First-principles data

transition-state theory on RPBE with PBEsol's prefactor run on single Mo adatom on Ru(0001) with 0.25 ML Sn substituted into the top layer (remark: not checked against measurements; the added element's arrangement is assumed; the prefactor is assumed, and may be tenfold off) finished: surface exchange rate per path for the adatom at 25 °C = 3e-17 s⁻¹, surface exchange rate per path for the adatom at 100 °C = 2.1e-11 s⁻¹, surface exchange rate per path for the adatom at 250 °C = 9.1e-05 s⁻¹, surface exchange rate per path for the adatom at 400 °C = 0.44 s⁻¹
CCSD(T) with measured sublimation enthalpies and rev-vdW-DF2's formation energy of the solid run on the reaction Ni(tmeda)Cl2(g) + 3/2 Si2H6(g) → NiSi2(s) + tmeda(g) + SiCl2(g) + 9/2 H2(g), tmeda: tetramethylethylenediamine finished: reaction enthalpy ΔH at T = 298 K = -0.40 eV
transition-state theory on HSE06-D3(BJ)//r²SCAN+rVV10 run on a-Si₃N₄ slab terminated by NH₂ (4.3 nm⁻²) and NH (4.3 nm⁻²), reaction N-H* + HfCl4 → N-HfCl3* + HCl at a full inhibitor layer of HCOOH (bound by HCOOH + NH2* → CHO2* + NH3; 4.3 per nm²), less one molecule per cell,, 1.16 nm² cell, gas at 10 Pa (remark: not checked against measurements; its edge-sharing tetrahedra may be unusually reactive; one patch of a glass that a learned potential made; the slab has a lower form; with estimated vibrations) finished: common logarithm of the net per-site reaction rate in s⁻¹ at 150 °C, competition from other reactions ignored = -5.3, common logarithm of the net per-site reaction rate in s⁻¹ at 250 °C, competition from other reactions ignored = -1.5, common logarithm of the net per-site reaction rate in s⁻¹ at 350 °C, competition from other reactions ignored = -0.1
LAK on r²SCAN geometries run on amorphous multicomponent oxide with In, Ga and Zn cations in a mole ratio of 3:2:1, O atom (neighbours Zn at 2.03 Å (which has 5 O), In at 2.13 Å (5 O), In at 2.17 Å (5 O), In at 2.19 Å (4 O); 2.76 Å from the defect) at an O vacancy (charge +1; the missing O was bonded to 3 In and 1 Ga; nearest metals In at 1.9 Å, In at 2.3 Å, In at 2.5 Å, Ga at 2.8 Å and In at 3.8 Å) (remark: a learned potential made the glass; it may ionize in a larger cell; this form is never the stable one in HSE06) finished: s-like net spin within the atom's PAW radius = 0.012 electrons, p-orbital spin population in the atom's PAW sphere = 0.070 electrons
ωB97M-V//ωB97X-D3(BJ) run on gas-phase dissociation InMe2(O2CH)⁺ → InMe(O2CH)⁺ + CH3 (remark: not checked against measurements) finished: ΔE of dissociation at 0 K = 0.68 eV
DD-r²SCAN + one-dimensional multiphonon theory with HSE06 coupling run on diamond cubic elemental silicon (#227), interstitial Cl, net spin 0 μB at charge +1 and 1 μB at charge 0 (remark: from an extrapolated curve; near or past the s-wave limit, so it only shows fast capture; depends on where the coupling is taken; such values missed their lab check badly, and real capture can be far faster) finished: direct multiphonon electron capture cross-section at 300 K, charge state +1 = 2e-13 cm²
rev-vdW-DF2 run on one In atom on suspended single-layer 1H-TaS₂ containing one Ta vacancy (remark: not checked against measurements; the highest hop lies on one face, not in the crossing) finished: penetration barrier through the sheet from the most stable site = 1.74 eV
r²SCAN with half a core hole run on amorphous indium-zinc oxide (1:3 In:Zn), O atom (neighbours Zn at 1.88 Å (which has 4 O), Zn at 2.07 Å (5 O), Zn at 2.14 Å (4 O), In at 2.22 Å (5 O)), defect-free, quenched sample 1, 1 eV broadening, energy scale calibrated to ZnO's measured peak (remark: such values missed their lab check; a learned potential made the glass) finished: O K-edge onset energy (σ = 0.25 Mb) = 531.01 eV, absorption-weighted mean photon energy ⟨E⟩ at the O K edge from 528 to 548 eV = 538.54 eV, energy of the 1st of 4 peaks in the oxygen K-edge X-ray absorption spectrum = 533.3 eV, position of the 2nd of 4 oxygen K-edge absorption peaks = 538.1 eV, O K-edge absorption peak energy (3rd of 4 peaks) = 540.6 eV, energy position of peak 4 of 4 in the O K-edge X-ray absorption near-edge structure = 542.1 eV
HSE06 (relaxed in HSE06) run on an O vacancy in amorphous In-Ga-Zn oxide (In:Ga:Zn = 3:1:2), Fermi level at the conduction band minimum, against ½O2 (remark: a learned potential made the glass; not checked against measurements; some of its traps are shallow in r2SCAN, and may ionise in a larger cell) finished: standard deviation of the defect formation energy across sites (q = 0) = 0.38 eV
r²SCAN+rVV10 run on AlCl₃ on p(2×1)-O/Mo(110), 0.5 ML O in threefold hollows, coverage 0.89 per nm², intact (remark: at best metastable, as a reacted form is lower in r2SCAN+rVV10) finished: distortion energy of the surface on adsorption = 0.53 eV, E(adsorbate in adsorbed geometry) − E(relaxed free adsorbate) = 1.01 eV, interaction energy of the deformed adsorbate and surface = -3.76 eV, nonlocal vdW term of the adsorption energy = -0.51 eV, ΔZPE of adsorption = 0.03 eV, highest harmonic wavenumber of the adsorbate = 729 cm⁻¹
rev-vdW-DF2 run on α-cristobalite SiO2(101) with 4.9 single silanols per nm², band of the umbrella of SiH3 bonded to O (one mode per cell) at the reacting site before the step O-SiH3* + H2O → O-SiH2(OH)* + H2 (earlier: SiH3(NiPr2) binds at O-H and loses NiPr2 as HNiPr2), 1.6 nm² cell (remark: not checked against measurements) finished: infrared intensity I⊥ (per cell, field perpendicular to the surface plane) = 190 km/mol
r²SCAN ΔSCF run on amorphous Al₂O₃ film with TiN(001) top and bottom electrodes and 5.2 × 10¹⁴ cm⁻² of extra oxygen, Ti atom (bonded to 5 N at 2.05 to 2.16 Å; 2.2 Å from the defect's centre; 4.3 Å into the electrode from the electrode's outer plane) at an N vacancy (4.3 Å into the electrode from the electrode's outer plane) in a stack (remark: atoms' shifts narrowly missed their lab check; one small model of the interface; the stack has a lower, rebuilt form) finished: XPS binding-energy shift of Ti 2p from the same atom's defect-free value = -0.31 eV
r²SCAN+rVV10 run on W(110) (clean surface), reaction HfCl4 → HfCl3* + Cl* at a full inhibitor layer of thiophene (bound by thiophene → C4H4S*; 2.7 per nm²), 1.48 nm² cell (remark: not checked against measurements; from a constrained structure, not a true saddle) finished: apparent activation energy relative to the separated reactants = -0.53 eV, Ea from the adsorbed state = 0.27 eV, TS energy on the inhibited surface relative to that on the uninhibited surface, each at its best site = 2.49 eV
rev-vdW-DF2 with HSE06 band edges run on cubic aluminium antimonide (#216), interstitial P, with the pure elements as reservoirs (remark: a lower state may be missing; not checked against measurements) finished: formation energy with the Fermi level at midgap = 2.16 eV, ground-state defect charge for EF − EV = Eg/2 = -1 e
PBEsol on r²SCAN geometries run on Cu_i in amorphous Ge₂As₃Se₅, charge +2, Fermi level at mid-gap, mean over cells' lowest sites (remark: not checked against measurements; a learned potential made the glass; the guest binds to a flaw of the glass in some cells; charge or spin leaves the guest in some cells) finished: heat of solution relative to bulk Cu = 0.93 eV, solution energy relative to a free Cu atom = -3.14 eV
r²SCAN+rVV10 run on NO on unpassivated amorphous InGaZnO₄, coverage 0.86 per nm², intact (remark: not checked against measurements; one small patch, and a learned potential made the glass; a bond of the surface opens) finished: ΔE_ads (negative means binding) = -0.48 eV